DFT results

PBEsol predicts that LaCa2S3 (space group P-3m1, no. 164) has a mean density of states in a window of roughly ±0.2 eV centred on EF of 0.271 states/eV per atom.
r2SCAN predicts that Mg4IrCu (space group I422) has a mean density of states in a window of roughly ±0.2 eV centred on EF of 0.198 states/eV per atom, a c-axis Drude plasma frequency of 2.643 eV, a (ρλ)_avg over directions of 40.81 10⁻¹⁶ Ω m², a ρλ perpendicular to the c-axis of 39.86 10⁻¹⁶ Ω m² and a ρλ along the c-axis of 42.86 10⁻¹⁶ Ω m².
r²SCAN+rVV10 predicts that SnFe6Ge (space group P4/mmm, no. 123) has a ΔEf of 0.00 eV per atom.
BLYP predicts that ZnNiLa2Si2 (space group Pmm2, no. 25) (with the lattice vectors of Y2NiZnSi2) has a calculated band-gap energy of 0.00 eV.
PET-MAD-S 1.6+D3(BJ) (machine-learned potential) gives Al2PAs (space group P-4m2, no. 115) a cell volume per atom of 21.4 Å³ per atom.
r²SCAN+D3(BJ)-ATM predicts that aluminum phosphide (AlP) (space group P4_2/mnm, no. 136) has a calculated smallest valence-to-conduction band gap at the same k-point of 2.174 eV. When AlP (cubic, F-43m) is measured, the smallest direct gap is 3.6 eV (4.2 K, at Γ point).
r²SCAN+rVV10 gives PbZn3Te4 (space group R3m) an electron band mass of 0.48 m_0.
PBEsol predicts that In2LaNaI6 (space group R3, no. 146) has an elastic constant C13 of 11.02 GPa, an elastic constant C33 of 13.67 GPa, an elastic constant C44 of 4.48 GPa, a Poisson's ratio (Voigt–Reuss–Hill average) of 0.394, an isotropic aggregate VP of 1.993 km/s and an aggregate shear-wave velocity VS of 0.834 km/s.
PET-OMat-S (machine-learned potential) gives Zn3Mg3Se4Te2 (space group P3m1, no. 156) a shear modulus (VRH average) of 18.39 GPa, an E_Hill of 48.51 GPa, an elastic constant C11 of 75.74 GPa, an elastic constant C12 of 32.72 GPa, an elastic constant C13 of 26.82 GPa and an elastic constant C33 of 77.33 GPa.
HSE06 gives PtCu (space group Pm-3m) a cell volume per atom of 13.5 Å³ per atom.
PBEsol gives ThNa2Sb2 (space group P-3m1, no. 164) (remark: doubtful) a total (electronic + ionic) dielectric constant of 24.1.
HSE06 predicts that TiZrAs (space group I4/mmm, no. 139) has a cell volume per atom of 17.5 Å³ per atom.
PBEsol predicts that Si4CGe3 (space group P-4m2) (remark: without LO-TO splitting) has a highest-frequency Γ mode without LO–TO splitting of 541 cm⁻¹.
HSE06 predicts that In2GaP3 (space group P3m1) has a calculated smallest valence-to-conduction band gap at the same k-point of 1.379 eV.
r2SCAN predicts that Pb2ScNbO6 (space group P4/mmm) (on the lattice of Pb2AlNbO6) has an average nearest-neighbor distance of 2.085 Å and an average distance from the Sc site to its 6 nearest neighbors of 1.990 Å.
r²SCAN-L predicts that BaFe2PAs (space group Fmm2) has a cell volume per atom of 18.7 Å³ per atom.
PBEsol gives YCsSe2 (space group P-3m1, no. 164) a lowest ω_opt(Γ) (< 0 if imaginary) of 47.33 cm⁻¹, a ⟨ε∞⟩ of 5.779, an average lattice thermal conductivity at 300 K of 2.274 W m⁻¹ K⁻¹, a lattice thermal conductivity κ⊥ (normal to c) at 300 K of 2.683 W m⁻¹ K⁻¹, a c-axis lattice thermal conductivity at 300 K of 1.455 W m⁻¹ K⁻¹ and a directionally averaged lattice thermal conductivity at 300 K without isotope scattering of 2.284 W m⁻¹ K⁻¹.
HSE12s predicts that Y2Zr2PbSb (space group Imma) has a cell volume per atom of 26.1 Å³ per atom.
r2SCAN predicts that Pb3Sn5O12 (space group P1, no. 1) has a ΔEf of -1.32 eV per atom.
PBEsol gives Al5N2P2Sb (space group R3m, no. 160) (under uniaxial strain of +0.75% in the [11-20] direction) (remark: without LO-TO splitting) a highest-frequency Γ mode without LO–TO splitting of 697 cm⁻¹.
WC gives Sn2Ti5Zr (space group I4/mmm, no. 139) (remark: doubtful: it includes the strain energy of another functional's geometry) a ΔH_mix relative to Ti3Sn (Pm-3m) and Zr3Sn (Pm-3m) of 17.43 meV/atom.
PBEsol predicts that Te3SeO8 (space group C2) has a ΔEf of -0.98 eV per atom.
r2SCAN predicts that CrB-type nickel monoboride has a mean density of states in a window of roughly ±0.2 eV centred on EF of 0.270 states/eV per atom, a mean magnitude of the group velocity on the Fermi surface of 4.831 10⁵ m/s, a shear modulus (VRH average) of 121.8 GPa, an E_Hill of 318.6 GPa, a Poisson's ratio (Voigt–Reuss–Hill average) of 0.308 and an isotropic aggregate VP of 7.749 km/s.
WC predicts that Mo2TiN (space group P4/nmm, no. 129) (remark: doubtful: it includes the strain energy of another functional's geometry) has a ΔEf of -0.99 eV per atom.
PBEsol predicts that TiNb (space group Cmmm, no. 65) has a cell volume per atom of 16.9 Å³ per atom.
PET-OMat-S+D3(BJ) (machine-learned potential) gives YInS3 (space group Cmc21) a bulk modulus of 37 GPa.
PET-OMat-S (machine-learned potential) predicts that CoTiGe (space group P6_3/mmc, no. 194) has a bulk modulus of 158 GPa.
HSE06 predicts that Nb4AsP3 (space group Pmm2, no. 25) ((001)-plane biaxial strain: -1.5%) has a cell volume per atom of 15.8 Å³ per atom.
PBEsol predicts that FeCrW2 (space group Fm-3m, no. 225) has a lowest ω_opt(Γ) (< 0 if imaginary) of 161.5 cm⁻¹.
r2SCAN gives Pt4Nb3Ta5 (space group I4mm, no. 107) a mean density of states in a window of roughly ±0.4 eV centred on EF of 0.740 states/eV per atom, a maximum zone-centre vibrational frequency of the computational cell of 238.5 cm⁻¹ and a ΔH_mix relative to Nb2Pt (P4/nmm) and Ta2Pt (P4/nmm) of -14.91 meV/atom.
PBEsol gives Ag2TlBiCl6 (space group R3) a total (electronic + ionic) dielectric constant of 14.0.
r2SCAN predicts that GaIn3P2Sb2 (space group R3m, no. 160) ((0001)-plane biaxial strain: +1.2%) has a mean density of states in a window of roughly ±0.2 eV centred on EF of 0.025 states/eV per atom, a strain energy of 3.035 meV/atom and an average in-plane stress (tensile positive) of 1.379 GPa.